First-principles data

trigonal Ir₂HgO₆ in P-31m, neutral vacant Ir site (Va_Ir), supercell of 27 atoms by r²SCAN => mean outward relaxation of the nearest neighbours around the defect 0.255 angstrom, largest displacement magnitude among host-lattice atoms 0.306 angstrom